DFT results

rev-vdW-DF2 gives P replacing one Ni atom at a depth of 4.4 Å in Ni-terminated δ-Ni₂Si(100) (unit cell with b < a < c) a z(P) − z(top atoms of clean surface) of -4.19 Å, a shift of P from its lattice site of 0.41 Å, a shortest d(P–Ni) of 2.25 Å, a shortest d(P–Si) of 2.58 Å, a Bader charge on P of -0.40 e and a maximum displacement of the host atoms of 0.25 Å.
optB88-vdW//rev-vdW-DF2 gives N2 adsorbed on Si-terminated HfSi(210) (axes b < c < a) (remark: the same calculation in rev-vdW-DF2 missed its lab check on binding energies) a Gibbs adsorption energy within the harmonic approximation at 200 °C and 10 Pa of 0.31 eV, a Gibbs adsorption energy within the harmonic approximation at 300 °C and 10 Pa of 0.52 eV and a Gibbs adsorption energy within the harmonic approximation at 400 °C and 10 Pa of 0.73 eV.
PBEsol predicts that wurtzite AlN co-doped with Mg (16.7% of cation sites) and Zr (16.7% of cation sites) ((0001) film, +1% biaxial strain, one Al₃₂Mg₈Zr₈N₄₈ SQS, single-domain) (remark: the same calculation in r2SCAN+rVV10 missed its lab check) has an out-of-plane d33,f of a substrate-clamped film of 15.62 pm/V.
r²SCAN-D4//ωB97X-D3(BJ) predicts that the gas-phase dissociative electron attachment e⁻ + InMe(OH2) → InMe⁻ + H2O (remark: not checked against measurements) has a thermodynamic threshold energy at 0 K of -0.04 eV.
PBEsol predicts that Mg-doped anatase TiO₂ with 2 Mg substituting for Ti and 2 oxygen vacancies per 8 formula units (energetically most favorable arrangement found, stress-free cell (P21), referred to ideal anatase axes with a ≤ b, mechanically clamped single-domain response at 0 K) (remark: the same calculation in r2SCAN+rVV10 missed its lab check; the anatase cell is probably only metastable; the anatase cell is partly reconstructed) has an average total (electronic + ionic) dielectric constant of 19.6, an εa(0) of 16.4, a static dielectric constant along b of 19.1 and a total (ionic + electronic) dielectric constant in the c direction of 23.3.
rev-vdW-DF2 gives S vacancy filled by CH₂ in a freestanding 2H-WS₂ monolayer a most stable charge state for EF at midgap of 0.00 e.
PBEsol on r²SCAN geometries gives slip by 1/6[112̄] on the (111) plane in cubic aluminum arsenide [F4̄3m] (twinning-type slip in the glide set, adjacent to an intrinsic stacking fault) (remark: not checked against measurements) a γ_usf above the defect-free crystal, relaxed only along the plane normal of 1306 mJ/m² and a GSFE at full slip relative to the perfect crystal, out-of-plane relaxation only of 14.2 mJ/m².
one-shot HSE06 on r²SCAN+rVV10 orbitals and geometries gives a substrate-free Hf₀.₅Zr₀.₅O₂ film with a thickness of 8 cation layers, cut parallel to the (100) plane of the polar Pca21 crystal (polar c axis, alternating Hf and Zr planes, relaxed in-plane lattice parameters, as-cut areas used, clean surfaces labeled by the as-cut polarization) (remark: not checked against measurements; the film left that phase as it relaxed, and what it became depends on the search) a surface excess energy per unit area relative to the parent crystal, averaged over both sides of 1.116 J/m2 and a relative energy ΔE referenced to monoclinic P21/c bulk of 288.2 meV per cation.
HSE06 ΔSCF on r²SCAN geometries predicts that the aluminum–hydrogen complex (Al_Ga–Hᵢ) in hexagonal gallium(III) nitride (charge -1, atom: Ga with 1 H at 1.84 Å and 4 N at 1.97 to 2.03 Å, 1.8 Å from the defect) (remark: such values missed their lab check, which had only other elements) has a Ga 2p BE shift vs. pristine crystal of -0.69 eV.
binary-encounter-Bethe (BEB) theory on Hartree-Fock orbitals with an ωB97M-V threshold gives gaseous Zr(MeCp)Me(OMe) (name: methoxo(methyl)(methylcyclopentadienyl)zirconium) (remark: not checked against measurements; Hartree-Fock's electronic state may differ from DFT's) a total electron impact ionisation cross-section at 8 eV of 0.519 Å², a total electron impact ionisation cross-section at 10 eV of 1.28 Å², a total electron impact ionisation cross-section at 12 eV of 2.62 Å², a total electron impact ionisation cross-section at 15 eV of 5.03 Å², a total electron impact ionisation cross-section at 20 eV of 10.3 Å² and a total electron impact ionisation cross-section at 30 eV of 17.9 Å².
ωB97M-V/C-PCM//B3LYP-D4 gives rupture of the silicon–oxygen bond of the low-k organosilicate model compound Si(CH₃)₂(OH)-OSi(OH)₃ by the combined action of HF and H₃O⁺ in an aqueous medium (with 3 extra waters treated explicitly, 1 mol L⁻¹ preassembled etchant, direct pathway involving no adduct) (remark: this method missed its lab check; a lower path may exist) a free energy of activation ΔG_act (25 °C, max. rise from reactants or any prior minimum) of 85.2 kJ/mol and a log10 k (Eyring, per bond, k in s⁻¹, 25 °C, 1 M preassociated etchant) of -2.1.
r2SCAN predicts that the nitrogen–nitrogen complex (N_Si–Nᵢ) in diamond cubic silicon [Fd3̄m] (charge 0, C2 symmetry, local vibrational mode: the 4th highest of 4, shared by the defect's N and N) has a harmonic isotopic shift on replacing both ¹⁴N atoms of the defect with ¹⁵N of -18.8 1/cm and a ²⁸Si→³⁰Si isotope shift of the harmonic frequency for one Si atom 1.77 Å from the defect's N of -2.6 1/cm.
ωB97M-V//PBE0-D3(BJ) gives the gas-phase reaction InCl2(OH) → InCl2 + OH (remark: not checked against measurements) a ΔH_diss(298 K) of the bond of 342.8 kJ/mol, a ΔG_rxn at 298 K and 1 bar of 299 kJ/mol, a ΔG_rxn at 500 K and 1 bar of 269 kJ/mol and a ΔG_rxn at 700 K and 1 bar of 239 kJ/mol.
HSE06 on r²SCAN geometries gives an In atom (bonded to 4 O; 3.80 Å from the defect) at an O vacancy (charge +2; the missing O was bonded to 2 In, 1 Ga and 1 Zn; nearest metals Zn at 2.0 Å, In at 2.4 Å, Ga at 2.6 Å, In at 2.8 Å and Zn at 3.2 Å) in amorphous InGaZnO₄ generated with a cooling rate of 3 K/ps (remark: such values missed their lab check, which had only other elements; a learned potential made the glass) a nuclear quadrupole interaction constant C_Q(¹¹⁵In) of -226 MHz.
HISS gives a near-interface Si dangling bond with one Ge and two Si back-bonds under HfO₂/SiO₂ on Si-strained Si₀.₇₅Ge₀.₂₅(001) (0.5 Å beneath interface 1 in Si₀.₇₅Ge₀.₂₅, upper (001) Si₀.₇₅Ge₀.₂₅–SiO₂ interface) (remark: one site in one model; the same calculation in HSE06 failed its lab check on Si and SiC) a defect transition level (0/-1) above EV of Si₀.₇₅Ge₀.₂₅ of 0.90 eV.
rev-vdW-DF2 gives the reaction Ru(EtCp)(dmpd)* + H* → Ru(EtCp)* + Hdmpd* on Ru(0001) (Hdmpd: 2,4-dimethyl-1,3-pentadiene, dmpd: 2,4-dimethylpentadienyl) (remark: this method puts whole depositions too far uphill; an adsorbed state has a lower form, perhaps behind a barrier) a ΔrE for separately adsorbed species of -2.26 eV.
CCSD(T)//ωB97X-D3(BJ) gives the gas-phase dissociative electron attachment e⁻ + SiH3(OAc) → SiH2(OAc) + H⁻ (remark: not checked against measurements) a thermodynamic threshold energy at 0 K of 3.27 eV.
rev-vdW-DF2//r²SCAN+rVV10 gives the reaction InCl3(N2H4)* + 3 H* (on O) → In vacancy holding 3 H + InCl3(N2H4)(g) at a top In atom (originally bonded to 5 O) on bare bixbyite In2O3(111) (1.78 nm² cell) (remark: not checked against measurements; a state may be metastable; the last uptake includes an O atom's return to its site) a desorption energy of the etching product of 2.56 eV.
CCSD(T)//ωB97X-D3(BJ) predicts that the appearance of Br⁺ from gaseous PtBr₂ under electron impact (co-products: PtBr + 2 e⁻) (remark: not checked against measurements) has a thermodynamic threshold energy at 0 K of 14.76 eV.
RPBE + dilute-defect thermodynamics predicts that a nickel-on-silicon antisite (Ni_Si) in cubic nickel disilicide [Fm3̄m] (remark: not checked against measurements; the real crystal may never be dilute in its defects) has an effective defect formation energy in the stoichiometric compound at low temperature of 1.01 eV.
r2SCAN gives an In atom (bonded to 5 O and 1 H; to 5 O without the defect; 2.17 Å from the defect) at interstitial H (charge -1; as H on metal; nearest metals In at 2.1 Å, In at 2.2 Å, In at 2.2 Å, In at 2.9 Å and Zn at 2.9 Å) in amorphous In-Ga-Zn oxide (In:Ga:Zn = 5:1:6) (remark: not checked against measurements; a learned potential made the glass; usually not the lowest form at this charge; without the cell's charged background, about 0.2 eV higher per unit of positive charge; with the core hole its sign may differ) an initial-state In 1s binding energy relative to the average for indium in the defect-free film of 0.03 eV and a ΔEB(In 1s, initial state) with respect to the same site in the defect-free cell of 0.14 eV.
r²SCAN-D4//ωB97X-D3(BJ) predicts that the appearance of O⁺ from gaseous MoO₂H under electron impact (co-products: Mo(O)H + 2 e⁻) (remark: not checked against measurements) has a thermodynamic threshold energy at 0 K of 20.36 eV.
ωB97M-V//PBE0-D3(BJ) predicts that the gas-phase reaction Ti(NMe2)4(OH2) → Ti(NMe2)4 + H2O (remark: not checked against measurements; a ligand is only loosely held) has a ΔH_diss(298 K) of the bond of 20.0 kJ/mol, a ΔG_rxn at 298 K and 1 bar of -17 kJ/mol, a ΔG_rxn at 500 K and 1 bar of -43 kJ/mol and a ΔG_rxn at 700 K and 1 bar of -68 kJ/mol.
ωB97M-V//ωB97X-D3(BJ) gives the gas-phase silylation reaction CuCl + SiH₄ → Cu(SiH₃) + HCl (remark: not checked against measurements) a Δ‡H at 298 K (singlet PES, referenced to separated reactants) of 92.4 kJ/mol.
r²SCAN+rVV10 predicts that ZnO in the NaCl (B1) structure containing 4.17% lithium and 4.17% gallium on the metal sites (zero pressure, one Zn₄₄Li₂Ga₂O₄₈ SQS) has a cell volume divided by the number of cation sites of 19.13 Å^3.
PBE0-D3(BJ) gives gaseous Nb(NMe2)5 a shortest center-to-ligand Nb-N distance of 1.984 Å, a d_max(Nb-N), center to ligand of 2.040 Å, an intrinsic atomic orbital charge on the central Nb of 1.49 e and a QTAIM charge on the central Nb of 2.52 e.
r²SCAN+rVV10 predicts that octafluorocyclobutane adsorbed on α-cristobalite SiO2(101) with 4.9 single silanols per nm² (coverage 0.61 per nm², intact) has a shortest adsorbate-surface F(ads)···Si(surf) contact (non-bonded) of 3.27 Å.
r2SCAN predicts that holes self-trapped as a peroxide in the +2 charge state in amorphous indium gallium oxide (In:Ga atomic ratio 1:1) (on atoms up to a few Å from a valence-band-edge O atom initially bound to Ga at 1.85 Å and to In at 2.02 and 2.22 Å) (remark: a learned potential made the glass; not checked against measurements, and a related check on crystals missed; a single hole may be bound too weakly; one site in one model) has a (2+/+) double donor level below the conduction band of 0.98 eV and a (2+/+) double donor level above the valence band of 0.59 eV.
harmonic transition-state theory on rev-vdW-DF2 gives the dissociation of adsorbed MoO₂Cl₂ into adsorbed MoOCl₂ and O on NH-precovered Mo(110) (10.7 NH per nm²) (surface cell area 1.12 nm²) (remark: this method missed its lab check on clean surfaces' barriers; the layer rearranges into a higher form than its reference, and a lower one may exist; may be too fast, as any rise to the separated fragments isn't counted) a log₁₀ of the forward rate constant kf (s⁻¹) at 200 °C of 2.9, a log₁₀ of the forward rate constant kf (s⁻¹) at 300 °C of 4.7, a log₁₀ of the forward rate constant kf (s⁻¹) at 400 °C of 6.0 and a log10(reaction probability per collision from the gas) at 300 °C, site blocking by the layer ignored of 0.0.
PBE0-D3(BJ) predicts that gaseous Zr(N(CH3)2)3Cp has a d_min(Zr-N), centre to ligand of 2.053 Å, a longest center-to-ligand Zr-N distance of 2.066 Å, a d_min(Zr-C), centre to ligand of 2.528 Å, a longest center-to-ligand Zr-C distance of 2.577 Å, an IAO charge on the central Zr of 1.36 e and a Bader charge of the central Zr atom of 2.33 e.
rev-vdW-DF2 predicts that the band of the antisymmetric Mo-O stretch of O bonded to Mo (one mode per cell) at the reacting site after the step O-H* + MoO2Cl2 → O-MoO2Cl* + HCl on hydroxylated MgO(111), with 13.1 bridging OH per nm² (cell area 0.9 nm²) (remark: the product may have lower forms) has a d_avg of the bonds involved in the stretching mode of 1.717 Å.
LDA predicts that the rutile phase of TiO₂ ((101) film at +3% biaxial strain, space group P1, the ideal rutile cell's axes) (remark: the same calculation in r2SCAN+rVV10 missed its lab check; r2SCAN+rVV10 missed a lab check of how strain shifts anatase's soft mode; undoped rutile TiO2 comes out much too soft) has an a-axis soft-mode frequency of 82 1/cm, a b-axis soft-mode frequency of 85 1/cm, a soft phonon frequency for polarization along c of 82 1/cm, a fractional soft-mode contribution to ε_ion along a of 0.63, a b-axis soft-mode contribution normalized to the b-axis ionic dielectric constant of 0.28 and a soft-mode dielectric strength normalised to the sum over all polar phonons (E ∥ c) of 0.79.